Ti2TaFe (space group No. 123) by DFT-PBEsol → average DOS within approximately ±0.4 eV of the Fermi level 0.863 states/eV per atom